First-principles data

Task: estimate the SevenNet-l3i5 (machine-learned potential) result for HfCd2 intermetallic [P63/mmc, hexagonal].
Answer: elastic constant C44 14.20 GPa